Calculations on Ta$_{2}$W$_{2}$Co$_{2}$PbSn (Cmcm) with DFT (r2SCAN) yield an energy above the convex hull of competing phases of 132 meV atom⁻¹ and a density of states at the Fermi level of 0.37 per eV per atom.
With DFT (r2SCAN), we obtain for a (110) slab of purple plague (AuAl$_{2}$) (Fm-3m) a surface energy γ of 1.33 J m-2.